Computed values

BaPbTa$_{15}$O$_{32}$ [R3]; LDA; density of states N(E) averaged over approximately E$_{F}$ ± 0.4 eV 0.163 states/eV per atom
Al$_{10}$AsP$_{7}$Sb$_{2}$ [Pm]; PBEsol; density of states N(E) averaged over approximately E$_{F}$ ± 0.4 eV 0.276 states/eV per atom; enthalpy of mixing ΔH$_{mix}$ from the R$\bar{3}$m end members Al$_{5}$As$_{4}$Sb and Al$_{5}$P$_{4}$Sb 3.257 meV atom⁻¹
Ca$_{2}$Pd$_{2}$Si [Fdd2], hafnium on the calcium site, 1/12 substitution; r²SCAN+rVV10; density of states N(E) averaged over approximately E$_{F}$ ± 0.4 eV 0.467 states/eV per atom
Pt2Si [P31m], Au substituting for Pt (11-fold site), 1 in 18; mBEEF; density of states N(E) averaged over approximately E$_{F}$ ± 0.4 eV 0.133 states/eV per atom
Mg2AuAg [Fm-3m], Cd substituting for Mg, 1 in 16; AM05; density of states N(E) averaged over approximately E$_{F}$ ± 0.4 eV 0.274 states/eV per atom
FeNiGa$_{2}$ [P4/mmm], zinc on the gallium site, 1/16 substitution; HSE06; density of states N(E) averaged over approximately E$_{F}$ ± 0.4 eV 0.178 states/eV per atom
Ti$_{6}$ZnSn [P4/mmm]; WC; density of states N(E) averaged over approximately E$_{F}$ ± 0.4 eV 1.266 states/eV per atom
Ru$_{2}$PtAl$_{3}$ [Cmmm], nickel on the aluminum site (14-fold site), 1/12 substitution; HSE06; density of states N(E) averaged over approximately E$_{F}$ ± 0.4 eV 0.248 states/eV per atom